Calculated properties

AgCu2PS4 (Pmn21), Mn substituting for Cu, 1 in 8; HISS; theoretical maximum gap around the Fermi energy: 1.540 eV; theoretical occupied-unoccupied gap: 1.540 eV; total spin moment per cell: 4 μ_B; maximum local spin moment: 4.329 μ_B
CoSeBr (Pmmn), neutral Se vacancy, 24-atom cell; LDA; density of electronic states g(E) within roughly 0.4 eV on either side of the Fermi level: 0.906 states/eV per atom; spin polarisation of the electronic states near the Fermi level: -6.92 %; total spin moment per cell: 2.257 μ_B; maximum local spin moment: 1.369 μ_B
Sc2IrCrO8 (Cmmm); MACE-MPA-0 (machine-learned potential); Hill-averaged shear modulus GH: 60.46 GPa; Young's modulus (Voigt–Reuss–Hill average): 161.3 GPa; isotropic Poisson ratio (VRH): 0.334
Mg4Pd2Ag3 (P-3m1); MACE-MPA-0 (machine-learned potential); enthalpy of formation: -0.42 eV/atom
monoclinic LaFeCuAl₅ (C2, #5); WC; density of electronic states g(E) within roughly 0.4 eV on either side of the Fermi level: 0.530 states/eV per atom
tetragonal FeRhPd (P4/nmm, #129), (100)-oriented surface, 6.7 Å film; PBEsol; net magnetic moment μ: 1.24 μB per atom
tetragonal Sc₄ZrPd₅ (P4/mmm, #123), (101)-oriented surface, 9.5 Å film; r2SCAN; mean NN distance: 2.721 Å; slab thickness between the outermost nuclei: 8.666 Å; minimum interatomic distance: 2.669 Å
trigonal Cd₅HgSe₆ (P31m, #157), substitutional Au on the Cd site (AuCd) (site 2 of 2), 1 in 15; HSE06 (remark: doubtful); total spin moment per cell: 0.992 μ_B
tetragonal ordered Sn₀.₃₇₅Si₀.₆₂₅ (I-42m, #121), substitutional In on the Sn site (InSn) (site 2 of 2), 1 in 15; HSE06; theoretical maximum gap around the Fermi energy: 1.004 eV; theoretical occupied-unoccupied gap: 0.000 eV
orthorhombic WMoS₃Se (Imm2, #44), neutral W vacancy (VW), 24-atom cell, from the pure elements; rVV10; formation energy E_f: 4.43 eV
VSCl (C2/m), sheet, 2 layers; r2SCAN+D3(BJ); maximum local spin moment: 1.833 μ_B
VMo3 (Fm-3m); HISS; density of electronic states g(E) within roughly 0.4 eV on either side of the Fermi level: 0.389 states/eV per atom
orthorhombic Cs₃VO₂S₂ (Imm2, #44), (100)-oriented surface, 6.5 Å film; HSE06 (remark: doubtful: it includes the strain energy of another functional's geometry); surface formation energy: 0.05 J m-2
rhombohedral InSnBr₃ (R-3, #148), (10-10)-oriented surface, 4.5 Å film; PBEsol; electron affinity χ: 3.00 eV
PdCuBr6 (C2/m), sheet, 2 layers; r2SCAN+rVV10; net magnetic moment μ: 0.12 μB per atom
hexagonal Ta₂Mn₃Si (P6₃/mmc, #194); r2SCAN; density of electronic states g(E) within roughly 0.4 eV on either side of the Fermi level: 0.724 states/eV per atom; spin polarisation of the electronic states near the Fermi level: 32.01 %; maximum local spin moment: 1.615 μ_B
monoclinic WAs₂ (tungsten diarsenide) (C2/m, #12), substitutional Se on the W site (SeW), 1 in 12; PBEsol; substitution energy E_sub: 2.44 eV
monoclinic MgSc₃Ni₈ (Cm, #8), substitutional Pd on the Ni site (PdNi) (site 1 of 4), 1 in 24; r2SCAN; substitution energy E_sub: -0.35 eV
rhombohedral Fe₅Ni₃ (R3m, #160); BEEF-vdW; density of electronic states g(E) within roughly 0.4 eV on either side of the Fermi level: 1.081 states/eV per atom; spin polarisation of the electronic states near the Fermi level: -57.30 %; maximum local spin moment: 2.597 μ_B
tetragonal BaSr₂CaO₄ (P4/mmm, #123); r2SCAN; Hill-averaged shear modulus GH: 54.29 GPa; Young's modulus (Voigt–Reuss–Hill average): 135.8 GPa; isotropic Poisson ratio (VRH): 0.251; polycrystalline longitudinal sound velocity: 5.776 km/s; S-wave velocity of the polycrystalline material: 3.330 km/s; θD from elastic constants: 422.7 K
Sr2Zn5Sn3 (Cmm2), Ba substituting for Sr (next to 4 Sn and 12 Zn), 1 in 6; r2SCAN+SOC; density of electronic states g(E) within roughly 0.4 eV on either side of the Fermi level: 0.264 states/eV per atom
monoclinic Ti₄TaNb₃C₈ (C2/m, #12), neutral Nb vacancy (VNb) (site 1 of 2), 48-atom cell; r2SCAN-L; density of electronic states g(E) within roughly 0.4 eV on either side of the Fermi level: 0.249 states/eV per atom
tetragonal Ta₄CoSi (P4/mcc, #124), neutral interstitial He (Heᵢ), 24-atom cell, from the pure elements; HSE06 (remark: doubtful: it includes the strain energy of another functional's geometry); formation energy E_f: 3.96 eV
monoclinic TiNbGe₂Si₂ (C2, #5), (100)-oriented surface, 6.4 Å film; r2SCAN; surface formation energy: 1.80 J m-2
monoclinic Ga₂Se₂Te (Cc, #9), neutral Te vacancy (VTe), 40-atom cell, from the pure elements; PBEsol; formation energy E_f: 2.11 eV
rhombohedral Ga₂NAs (R3m, #160), (11-20)-oriented surface, 5.4 Å film; r2SCAN; IP: 5.14 eV
rhombohedral LaPd₄ZnAl₂ (R-3m, #166), neutral Zn on the Al site (ZnAl), 32-atom cell; PBEsol; density of electronic states g(E) within roughly 0.4 eV on either side of the Fermi level: 0.469 states/eV per atom
monoclinic FeCo₂ (C2/m, #12), (001)-oriented surface, 4.0 Å film; PBEsol; surface formation energy: 2.60 J m-2
rhombohedral BaLaTe₂ (R-3m, #166); MACE-MPA-0 (machine-learned potential); lowest zone-center optical phonon frequency (negative if imaginary): 78.59 cm^-1
monoclinic Cd₄ZnHg₃Se₄Te₄ (Cm, #8); PBEsol; enthalpy of formation: -0.32 eV/atom
orthorhombic HfNb₂Sb (Cmcm, #63), (001)-oriented surface, 7.1 Å film; PET-MAD-S 1.6 (machine-learned potential); surface formation energy: 2.02 J m-2
tetragonal BaAuIn₂Ge (I4mm, #107); r2SCAN; average volume per atom: 25.9 Å^3/atom